DFT results

1. GaN, Os(Ga), charge 0, spin 1/2, about Cs symmetry, nucleus: Ga with 4 N at 1.92 to 1.95 Å, 3.36 Å from the atom with the most spin, mean of 2 alike: PBEsol on HSE06 geometries e²qQ/h for ⁶⁹Ga -3.18 MHz, Voronoi spin population of the atom 0.020 electrons
2. β-Ga2O3 in C2/m, Li on Ga's site next to a vacancy of O, charge +2, spin 1, on the Ga site with 4 O at a mean 1.84 Å and the O site with 3 Ga at a mean 1.91 Å, about Cs symmetry, nucleus: Ga with 4 O at 1.83 to 1.87 Å, 3.31 Å from the atom with the most spin, mean of 2 alike: HSE e²qQ/h for ⁶⁹Ga 18.0 MHz, EFG asymmetry parameter η 0.72, Voronoi spin population of the atom -0.002 electrons, net s-electron spin within the atom's projector augmented-wave sphere -0.001 electrons, Np↑ − Np↓ in the atom's PAW sphere -0.002 electrons, d-projected spin magnetization within the atom's PAW sphere 0.001 electrons
3. monoclinic ZrO2 in P21/c, Ga on Zr's site next to N on O's site, charge +1, spin 1/2, on the O site with 3 Zr at a mean 2.09 Å, about C1 symmetry, nucleus: Ga with 4 O at 1.85 to 2.17 Å and 1 N at 1.93 Å, part of the defect, 1.93 Å from the atom with the most spin: r2SCAN on HSE06 geometries (remark: this charge is never the stable one) e²qQ/h for ⁶⁹Ga -24.9 MHz, Voronoi spin population of the atom -0.005 electrons
4. theta-Al₂O₃, (Ga(Al)–V(O)) defect complex, charge -1, spin 1/2, on the Al site with 4 O at a mean 1.77 Å and the O site with 3 Al at a mean 1.79 Å, about C1 symmetry, nucleus: Ga with 3 O at 1.91 to 1.99 Å and 1 Al at 2.42 Å, part of the defect, 3.11 Å from the atom with the most spin: r2SCAN on HSE06 geometries e²qQ/h for ⁶⁹Ga -47.6 MHz, Voronoi spin population of the atom 0.158 electrons
5. InGaZnO4 in P2/m, Li on Zn's site next to Mg on Zn's site, Ga and Zn ordered in rows, charge 0, spin 1/2, about C1 symmetry, nucleus: Ga with 4 O at 1.84 to 1.88 Å, 2.65 Å from the atom with the most spin: PBEsol on HSE06 geometries e²qQ/h for ⁶⁹Ga 10.9 MHz, Voronoi spin population of the atom -0.002 electrons